rhombohedral zinc nickel fluoride ZnNiF6 (R-3) / r2SCAN+U / per-axis rms displacement of Zn atoms from equilibrium at 298 K: 0.086 Å / per-axis rms displacement of Ni atoms from equilibrium at 298 K: 0.074 Å / per-axis rms displacement of F atoms from equilibrium at 298 K: 0.105 Å
triclinic cobalt chromium fluoride CoCrF6 (P-1) / r2SCAN+U / per-axis rms displacement of Co atoms from equilibrium at 298 K: 0.072 Å / per-axis rms displacement of Cr atoms from equilibrium at 298 K: 0.071 Å / per-axis rms displacement of F atoms from equilibrium at 298 K: 0.100 Å
orthorhombic rubidium lead oxide Rb2PbO3 (Cmc21) / DFT-r2SCAN / per-axis rms displacement of Rb atoms from equilibrium at 298 K: 0.141 Å / per-axis rms displacement of Pb atoms from equilibrium at 298 K: 0.099 Å / per-axis rms displacement of O atoms from equilibrium at 298 K: 0.141 Å
cubic La-V-Al compound LaV2Al20 (Fd-3m) / DFT-r2SCAN / per-axis rms displacement of La atoms from equilibrium at 298 K: 0.070 Å / per-axis rms displacement of V atoms from equilibrium at 298 K: 0.060 Å / per-axis rms displacement of Al atoms from equilibrium at 298 K: 0.093 Å
Na3Mg2UTe6 (C2/m) / r2SCAN+rVV10 / per-axis rms displacement of Na atoms from equilibrium at 298 K: 0.158 Å / per-axis rms displacement of Mg atoms from equilibrium at 298 K: 0.141 Å / per-axis rms displacement of U atoms from equilibrium at 298 K: 0.102 Å / per-axis rms displacement of Te atoms from equilibrium at 298 K: 0.118 Å
cubic magnesium aluminum sulfide MgAl2S4 (Fd-3m) / DFT-r2SCAN / per-axis rms displacement of Mg atoms from equilibrium at 298 K: 0.090 Å / per-axis rms displacement of Al atoms from equilibrium at 298 K: 0.088 Å / per-axis rms displacement of S atoms from equilibrium at 298 K: 0.082 Å
B2 GaIr / DFT-r2SCAN / per-axis rms displacement of Ir atoms from equilibrium at 298 K: 0.066 Å / per-axis rms displacement of Ga atoms from equilibrium at 298 K: 0.067 Å
tetragonal barium palladium arsenide BaPd2As2 (I4/mmm) / DFT-r2SCAN / per-axis rms displacement of Ba atoms from equilibrium at 298 K: 0.089 Å / per-axis rms displacement of Pd atoms from equilibrium at 298 K: 0.097 Å / per-axis rms displacement of As atoms from equilibrium at 298 K: 0.089 Å
monoclinic yttrium scandium oxide Y7ScO12 (C2/c) / DFT-r2SCAN / per-axis rms displacement of Y atoms from equilibrium at 298 K: 0.062 Å / per-axis rms displacement of Sc atoms from equilibrium at 298 K: 0.067 Å / per-axis rms displacement of O atoms from equilibrium at 298 K: 0.074 Å
tetragonal Ni-Mn-Ga compound Ni2MnGa (I4/mmm) / DFT-r2SCAN / per-axis rms displacement of Ni atoms from equilibrium at 298 K: 0.075 Å / per-axis rms displacement of Mn atoms from equilibrium at 298 K: 0.071 Å / per-axis rms displacement of Ga atoms from equilibrium at 298 K: 0.072 Å
rocksalt FNa (Fm-3m) / DFT-r2SCAN / per-axis rms displacement of Na atoms from equilibrium at 298 K: 0.102 Å / per-axis rms displacement of F atoms from equilibrium at 298 K: 0.102 Å
tetragonal As2Ni4Sb2Zr3 (I-42m) / DFT-r2SCAN / per-axis rms displacement of Zr atoms from equilibrium at 298 K: 0.064 Å / per-axis rms displacement of Ni atoms from equilibrium at 298 K: 0.074 Å / per-axis rms displacement of Sb atoms from equilibrium at 298 K: 0.066 Å / per-axis rms displacement of As atoms from equilibrium at 298 K: 0.074 Å
orthorhombic ordered ZnSn0.5Ge0.5N2 (Pmn21) / DFT-r2SCAN / per-axis rms displacement of Zn atoms from equilibrium at 298 K: 0.072 Å / per-axis rms displacement of Sn atoms from equilibrium at 298 K: 0.061 Å / per-axis rms displacement of Ge atoms from equilibrium at 298 K: 0.057 Å / per-axis rms displacement of N atoms from equilibrium at 298 K: 0.068 Å
orthorhombic hafnium tin oxide HfSnO4 (Cmmm) / DFT-r2SCAN / per-axis rms displacement of Hf atoms from equilibrium at 298 K: 0.058 Å / per-axis rms displacement of Sn atoms from equilibrium at 298 K: 0.054 Å / per-axis rms displacement of O atoms from equilibrium at 298 K: 0.073 Å
Na6CeO5 (I4mm) / DFT-r2SCAN / per-axis rms displacement of Na atoms from equilibrium at 298 K: 0.115 Å / per-axis rms displacement of Ce atoms from equilibrium at 298 K: 0.077 Å / per-axis rms displacement of O atoms from equilibrium at 298 K: 0.109 Å
cubic calcium chromium titanium oxide Ca3Cr2Ti3O12 (Ia-3d) / r2SCAN+U / per-axis rms displacement of Ca atoms from equilibrium at 298 K: 0.081 Å / per-axis rms displacement of Cr atoms from equilibrium at 298 K: 0.060 Å / per-axis rms displacement of Ti atoms from equilibrium at 298 K: 0.062 Å / per-axis rms displacement of O atoms from equilibrium at 298 K: 0.080 Å